DFT results

We ran HSE06 on r2SCAN geometries on a Zn atom (bonded to 4 O; 3.68 Å from the defect) at an O vacancy (charge +2; the missing O was bonded to 1 In and 3 Zn; nearest metals Zn at 2.0 Å, Zn at 2.3 Å, In at 2.6 Å, Zn at 2.7 Å and Zn at 3.3 Å) in amorphous In-Zn-O with In:Zn = 1:3 (remark: such values missed their lab check; a learned potential made the glass) and found that its quadrupole coupling C_Q of ⁶⁷Zn is 30.9 MHz. We ran r²SCAN on a Zn atom (bonded to 5 O; 2.28 Å from the defect) at interstitial H (charge -1; as a hydroxyl; nearest metals Zn at 2.3 Å, Zn at 2.4 Å, Ga at 2.5 Å, Ga at 2.6 Å and In at 2.6 Å) in amorphous In-Ga-Zn oxide (In:Ga:Zn = 3:1:1) (remark: such values missed their lab check; a learned potential made the glass; it may ionize in a larger cell; metals trap two of the electrons, and in HSE06 such forms are almost never as stable as charge +1) and found that its quadrupole coupling C_Q of ⁶⁷Zn is -13.7 MHz and its field-gradient asymmetry η is 0.63. We ran r²SCAN on a Zn atom (bonded to 4 O and 1 H; to 4 O without the defect; 1.98 Å from the defect) at interstitial H (charge -1; as H on metal; nearest metals Zn at 1.6 Å, Zn at 2.0 Å, Zn at 2.5 Å, Zn at 2.7 Å and Zn at 3.1 Å) in amorphous In-Ga-Zn oxide (In:Ga:Zn = 1:1:4) (remark: such values missed their lab check; a learned potential made the glass; usually not the lowest form at this charge) and found that its quadrupole coupling C_Q of ⁶⁷Zn is -14.1 MHz and its field-gradient asymmetry η is 0.62. When a Zn atom (bonded to 4 O at 1.94 to 2.06 Å) in non-crystalline In–Ga–Zn oxide with [In]:[Ga]:[Zn] = 2:1:2 (defect-free, quenched sample 3) is calculated with LAK on r2SCAN geometries (remark: such values missed their lab check; a learned potential made the glass), the quadrupole coupling C_Q of ⁶⁷Zn is 21.3 MHz. We ran LAK on r2SCAN geometries on a Zn atom (bonded to 3 O and 1 H; to 4 O without the defect; 1.82 Å from the defect) at an O vacancy holding one H (charge +1; as H on metal; the missing O was bonded to 1 In, 2 Ga and 1 Zn; nearest metals Ga at 1.8 Å, Zn at 1.9 Å, In at 2.6 Å, Ga at 2.9 Å and Ga at 3.3 Å) in non-crystalline In–Ga–Zn oxide with [In]:[Ga]:[Zn] = 1:3:6 (remark: such values missed their lab check; a learned potential made the glass; includes a lasting rearrangement of the glass) and found that its quadrupole coupling C_Q of ⁶⁷Zn is 23.1 MHz. We ran LAK on r2SCAN geometries on a Zn atom (bonded to 4 O; 3.02 Å from the defect) at interstitial H (charge -1; as a hydroxyl; nearest metals Ga at 2.3 Å, Ga at 2.6 Å, In at 2.9 Å, Ga at 2.9 Å and Zn at 3.0 Å) in amorphous InGaZnO₄ generated with a cooling rate of 270 K/ps (remark: such values missed their lab check; a learned potential made the glass; metals trap two of the electrons, and in HSE06 such forms are almost never as stable as charge +1; includes a lasting rearrangement of the glass) and found that its quadrupole coupling C_Q of ⁶⁷Zn is -21.8 MHz. When a Zn atom (bonded to 4 O at 1.92 to 2.03 Å) in non-crystalline In–Ga–Zn oxide with [In]:[Ga]:[Zn] = 3:1:2 (defect-free, quenched sample 7) is calculated with r2SCAN with semicore states (remark: such values missed their lab check; a learned potential made the glass), the quadrupole coupling C_Q of ⁶⁷Zn is 19.9 MHz. We ran LAK on r2SCAN geometries on a Zn atom (bonded to 4 O; 1.74 Å from the defect) at an O vacancy holding two H (charge +2; as one H on metal and a hydroxyl; the missing O was bonded to 1 In and 3 Zn; nearest metals Zn at 1.7 Å, Zn at 2.2 Å, Zn at 2.2 Å, In at 2.5 Å and Zn at 3.0 Å) in non-crystalline In–Ga–Zn oxide with [In]:[Ga]:[Zn] = 2:1:3 (remark: such values missed their lab check; a learned potential made the glass) and found that its quadrupole coupling C_Q of ⁶⁷Zn is 20.5 MHz. We ran HSE06 on r2SCAN geometries on a Zn atom (bonded to 4 O; 2.22 Å from the defect) at an O vacancy (charge 0; the missing O was bonded to 2 In and 2 Zn; nearest metals In at 1.7 Å, Zn at 2.2 Å, In at 2.4 Å, Zn at 2.6 Å and Zn at 3.3 Å) in amorphous In-Zn-O with In:Zn = 2:1 (remark: such values missed their lab check; a learned potential made the glass) and found that its quadrupole coupling C_Q of ⁶⁷Zn is 17.3 MHz. When a Zn atom (bonded to 4 O at 1.91 to 2.11 Å) in amorphous In-Zn-O with In:Zn = 1:1 (defect-free, quenched sample 1) is calculated with r²SCAN (remark: such values missed their lab check; a learned potential made the glass), the quadrupole coupling C_Q of ⁶⁷Zn is 29.6 MHz and the field-gradient asymmetry η is 0.63. We ran r2SCAN with semicore states on a Zn atom (bonded to 5 O at 1.99 to 2.14 Å) in non-crystalline In–Ga–Zn oxide with [In]:[Ga]:[Zn] = 4:2:3 (defect-free, quenched sample 1) (remark: such values missed their lab check; a learned potential made the glass) and found that its quadrupole coupling C_Q of ⁶⁷Zn is -10.1 MHz. We ran r²SCAN on a Zn atom (bonded to 5 O; 3.49 Å from the defect) at an O vacancy (charge +2; the missing O was bonded to 2 Ga and 1 Zn; nearest metals Ga at 2.3 Å, Zn at 2.7 Å, Ga at 3.2 Å, Ga at 3.4 Å and Zn at 3.5 Å) in non-crystalline In–Ga–Zn oxide with [In]:[Ga]:[Zn] = 1:3:2 (remark: such values missed their lab check; a learned potential made the glass) and found that its quadrupole coupling C_Q of ⁶⁷Zn is 8.9 MHz and its field-gradient asymmetry η is 0.43. We ran HSE06 on r2SCAN geometries on a Zn atom (bonded to 3 O; to 4 O without the defect; 1.71 Å from the defect) at an O vacancy (charge 0; the missing O was bonded to 1 Ga and 2 Zn; nearest metals Ga at 1.6 Å, Zn at 1.6 Å, Zn at 1.7 Å, Zn at 3.2 Å and Ga at 3.3 Å) in amorphous Ga-Zn oxide (Ga:Zn = 1:5) (remark: such values missed their lab check; a learned potential made the glass) and found that its quadrupole coupling C_Q of ⁶⁷Zn is 16.7 MHz. We ran LAK on r2SCAN geometries on a Zn atom (bonded to 4 O; 3.47 Å from the defect) at an O vacancy (charge 0; the missing O was bonded to 1 In and 2 Zn; nearest metals In at 1.8 Å, Zn at 1.8 Å, Zn at 2.2 Å, Zn at 2.8 Å and In at 3.4 Å) in amorphous In-Ga-Zn oxide (In:Ga:Zn = 1:1:2) (remark: such values missed their lab check; a learned potential made the glass) and found that its quadrupole coupling C_Q of ⁶⁷Zn is 12.9 MHz. When a Zn atom (bonded to 4 O; 2.83 Å from the defect) at interstitial H (charge -1; as H on metal; nearest metals In at 1.8 Å, In at 2.1 Å, Zn at 2.2 Å, Zn at 2.8 Å and Ga at 3.0 Å) in non-crystalline In–Ga–Zn oxide with [In]:[Ga]:[Zn] = 4:1:1 is calculated with LAK on r2SCAN geometries (remark: such values missed their lab check; a learned potential made the glass; the structure isn't a minimum in HSE06; usually not the lowest form at this charge), the quadrupole coupling C_Q of ⁶⁷Zn is 23.9 MHz. When a Zn atom (bonded to 5 O; 2.46 Å from the defect) at interstitial H (charge -1; as a hydroxyl; nearest metals Zn at 2.5 Å, Ga at 2.5 Å, In at 2.7 Å, Ga at 2.8 Å and Ga at 2.8 Å) in non-crystalline In–Ga–Zn oxide with [In]:[Ga]:[Zn] = 2:2:1 is calculated with HSE06 on r2SCAN geometries (remark: such values missed their lab check; a learned potential made the glass; metals trap two of the electrons, and in HSE06 such forms are almost never as stable as charge +1), the quadrupole coupling C_Q of ⁶⁷Zn is 15.4 MHz.